Computed values

Calculations on the (B_Si–P_Si) defect complex in α-quartz silicon dioxide (space group P3_221) (net spin 0 μB at charge 0 and 1 μB at charge -1, in a metastable form at charge 0) with DFT-r2SCAN (remark: one charge is never the lowest (negative U); from an extrapolated curve; such values missed their lab check) yield a Franck–Condon energy E_FC in final charge state -1, from the ground-state geometry of initial charge state 0 of 3.55 eV and a Huang–Rhys factor for lattice relaxation after the charge-state change 0 → -1, evaluated in charge state -1 of 78.

Calculations on an ordered monolayer of the amine C4H11N (R-NH2 → RNH2*, R = butyl) on bare (10-10)-oriented ruthenium surface (4.36 molecules per nm², 1 per cell) with rev-vdW-DF2 (remark: this kind of calculation missed its lab check; such changes were mostly too negative) yield a Φ_coated − Φ_uncoated of -2.76 eV.

With PBEsol on HSE06 geometries, we obtain for an O vacancy with added H (charge +1; 0.4 Å into the orthorhombic Hf0.5Zr0.5O2 from the interface; nearest its centre are H at 0.0 Å, Hf at 2.0 Å and Zr at 2.0 Å) in a stack of (100)-oriented orthorhombic Hf0.5Zr0.5O2 on amorphous SiO2 (remark: atoms' shifts narrowly missed their lab check; one small model of the interface; the alloy is an ordered stand-in; includes a wider rearrangement of the stack) a defect-induced ΔE_B(O 1s) (initial state, one atom 3.6 Å from the defect center, lower of 2 distinct values there) of 0.02 eV, a defect-induced initial-state O 1s binding-energy shift for one atom 3.6 Å from the defect center (higher-valued of 2 site types at that distance) of 0.16 eV and an initial-state Si 2p binding energy shift due to the defect, for a single atom 3.6 Å from the defect centre of 0.24 eV.

Calculations on O vacancy with added F near the amorphous HfO2/amorphous Al2O3 interface (0.1 Å into the amorphous Al2O3 from interface 1) with DFT-HSE06 (remark: one site in one model; the defect moves or rebonds away from this site; a lower structure may be missing; includes a wider rearrangement of the stack; not checked against measurements) yield a reaction energy of passivation with F2 as the atomic reservoir, E_F at midgap of amorphous HfO2 (negative if exothermic) of -3.24 eV and a defect passivation energy using HF precursor, 1/2 H2 released, mid-gap Fermi level of amorphous HfO2 (negative = energy released) of -0.34 eV.

Calculations on an isolated Ni atom on bare Si(100) with tilted surface dimers in p(2×2) order with HSE06//r2SCAN+rVV10 (remark: the same calculation in r2SCAN+rVV10 missed its lab check on barriers; the adatom is metastable, as it's lower once it enters or rearranges the surface; it may sink or react before it hops; it lies within the top layers, so is no ordinary adatom) yield a lowest hopping diffusion barrier of 0.464 eV.

With DFT-r2SCAN, we obtain for a Zn atom (bonded to 4 O; 3.61 Å from the defect) at interstitial H (charge +1; as a hydroxyl; nearest metals Ga at 2.4 Å, Zn at 2.5 Å, Ga at 2.5 Å, Ga at 2.6 Å and Zn at 3.3 Å) in amorphous gallium-zinc oxide (2:1 Ga:Zn) (remark: such values missed their lab check; a learned potential made the glass; the sign means little, as η is near 1) a ⁶⁷Zn quadrupolar coupling constant C_Q of 27.7 MHz and a quadrupolar asymmetry of 0.92.

With HSE06 ΔSCF on r2SCAN+rVV10 geometries, we obtain for a Cl atom (in Cl3Ti; bonded to Ti; Cl-Ti 2.19 Å) of the adsorbed product of the step TiCl4 → TiCl3* + Cl* on unpassivated germanium (100) in the p(2×2) tilted-dimer structure (coverage 0.78 per nm²) (remark: not checked against measurements; the product may have lower forms; less sure, as electrons probably drifted into a level that the hole pulls down) a Cl 2p3/2 BE shift (reference: Cl attached to Ti in TiCl4 vapor) of -2.14 eV.

Calculations on Ge-site N complexed with H in the vicinity of the Ge(001)–GeO2 interface (4.0 Å into the Ge from interface 1) with HISS (remark: one site in one model; a metastable level in HSE06; the same calculation in HSE06 missed its lab check) yield a 0/-1 CTL with respect to the VBM of Ge of 0.89 eV and a -1/-2 CTL with respect to the VBM of Ge of 0.66 eV.

With DFT-r2SCAN, we obtain for substitutional Sn on the Ti site in amorphous Ti35Al15N50 (mean over sites) (remark: not checked against measurements; a learned potential made the glass; some hops don't start from their lowest state; some hops differ from the host atom's; only 1 site gave a value; sites were chosen for an easy hop of the host's atom) an E_b(solute–V_Ti), neighbouring pair, positive for attraction of 0.86 eV and a relative activation energy for vacancy hopping vs Ti (barrier difference less binding) of -0.92 eV.

Calculations on a Sb_Ga center in zinc-blende gallium(III) arsenide (in its lowest form at each charge) with DFT-HSE06 yield a relaxation volume of the defect with charge 0 of 21.1 Å³, a dE_f/dε for biaxial strain in the (001) plane, tension positive, q = 0 of -109 meV/% and a formation energy change per unit tensile strain under [110] uniaxial stress, defect charge 0 of -53 meV/%.

Calculations on a slab model of the monoclinic ZrO2 (111) surface (P21/c, free-standing, 6 cation layers) (bare, doped with 1 Ti for Zr per 49 Å² cell, dopants in the middle layers) with r2SCAN+rVV10 (remark: not checked against measurements) yield a mean doping-induced bond-vector change in cation layer 1 from the surface, averaged over both faces of 0.01 Å, a mean doping-induced bond-vector change in cation layer 2 from the surface, averaged over both faces of 0.03 Å and a mean doping-induced bond-vector change in cation layer 3 from the surface, averaged over both faces of 0.06 Å.

With PBE0-D3(BJ)//ωB97X-D3(BJ), we obtain for the gas-phase reaction RuCp2 + Si(OCH3)(OSiH3)3 → Ru(CH3O)Cp + Si(OSiH3)3(cyclo[CHCHCHCHCH]) (second reactant: a molecular model of a methoxy group; surface modeled: silica) (remark: not checked against measurements; another of the model's groups binds in the highest saddle, which may lie too low; a lower saddle may exist) a TS enthalpy at 298 K relative to separated reactants (singlet pathway, step 1 of 2) of 221.5 kJ/mol.